When the Mn_Ga defect in GaN (charge state 0, 4 unpaired spins, isotropic average) is calculated with r2SCAN + T-matrix and Boltzmann transport (remark: this method missed its lab check; leaves out scattering by the defect's spin or reorientation), the threshold defect concentration (lowering the lattice thermal conductivity at 300 K by 10%) is 9.4e+18 cm⁻³ and the threshold defect concentration (lowering the lattice thermal conductivity at 300 K by 50%) is 1.1e+20 cm⁻³. When the Cr_Si defect in 3C-SiC (F-43m) (q = +2, without phonon-carrier scattering) is calculated with PBEsol (partly with r2SCAN force constants) + T-matrix and Boltzmann transport (remark: the same calculation in r2SCAN missed its lab check on dopants that give free carriers; the defect's scattering is probably a little low; may not be converged in the phonon mesh; from a small supercell, whose images affect the defect strongly), the threshold defect concentration (lowering the lattice thermal conductivity at 300 K by 10%) is 7.5e+18 cm⁻³ and the threshold defect concentration (lowering the lattice thermal conductivity at 300 K by 50%) is 1.2e+20 cm⁻³. When the In_Al defect in AlN (defect charge q = 0, orientation-averaged) is calculated with PBEsol (partly with r2SCAN force constants) + T-matrix and Boltzmann transport (remark: the same calculation in r2SCAN missed its lab check), the threshold defect concentration (lowering the lattice thermal conductivity at 300 K by 10%) is 2.6e+18 cm⁻³ and the threshold defect concentration (lowering the lattice thermal conductivity at 300 K by 50%) is 5.9e+19 cm⁻³. When H on N's site in BN (F-43m) (charge -2, H relaxed off the site, like an interstitial beside a vacancy, no free-carrier scattering) is calculated with PBEsol (partly with r2SCAN force constants) + T-matrix and Boltzmann transport (remark: the same calculation in r2SCAN missed its lab check on dopants that give free carriers; the defect's scattering is probably a little low; from a small supercell, whose images affect the defect strongly; rough, as a distortion around the defect is nearly unstable), the threshold defect concentration (lowering the lattice thermal conductivity at 300 K by 10%) is 4.5e+18 cm⁻³ and the threshold defect concentration (lowering the lattice thermal conductivity at 300 K by 50%) is 5.9e+19 cm⁻³. We ran r2SCAN + T-matrix and Boltzmann transport on the Ge_Ga defect in GaSb (q = +1, without phonon-carrier scattering) (remark: this method missed its lab check on dopants that give free carriers; the defect's scattering is probably a little low; the change in the bonds probably reaches beyond the atoms calculated) and found that its threshold defect concentration (lowering the lattice thermal conductivity at 300 K by 10%) is 2.1e+20 cm⁻³. When the O_As defect in InAs (q = +1, without phonon-carrier scattering) is calculated with HSE06 (partly with r2SCAN force constants) + T-matrix and Boltzmann transport (remark: the same calculation in r2SCAN missed its lab check on dopants that give free carriers; the defect's scattering is probably a little low), the threshold defect concentration (lowering the lattice thermal conductivity at 300 K by 10%) is 1.5e+18 cm⁻³ and the threshold defect concentration (lowering the lattice thermal conductivity at 300 K by 50%) is 3.7e+19 cm⁻³. We ran r2SCAN + T-matrix and Boltzmann transport on the Mo_C defect in cubic diamond (C) (uncharged, 2 unpaired e⁻) (remark: this method missed its lab check; leaves out scattering by the defect's spin or reorientation) and found that its threshold defect concentration (lowering the lattice thermal conductivity at 300 K by 10%) is 1.3e+18 cm⁻³ and its threshold defect concentration (lowering the lattice thermal conductivity at 300 K by 50%) is 1.8e+19 cm⁻³. When the Al_Ga defect in ZnInGaO4 (R3m) (direction-averaged, ordered cell, neutral charge state) is calculated with PBEsol (partly with r2SCAN force constants) + T-matrix and Boltzmann transport (remark: the same calculation in r2SCAN missed its lab check; the real, disordered material conducts heat much less well), the threshold defect concentration (lowering the lattice thermal conductivity at 300 K by 10%) is 4.6e+20 cm⁻³.